oxygen interstitial (O_i) in a-InGaZnO₄ quenched at a rate of 270 K/ps, at a site where it rests at charge 0 as a peroxide ion, with O bonded to In at 2.17 Å, In at 2.23 Å, In at 2.24 Å, and O bonded to Ga at 1.90 Å, In at 2.25 Å | HSE06 (relaxed in HSE06) (remark: a learned potential made the glass; not checked against measurements, and a related check on crystals missed; one site in one model; a lower form of another sort isn't counted) | effective two-electron correlation energy (U_eff): -0.87 eV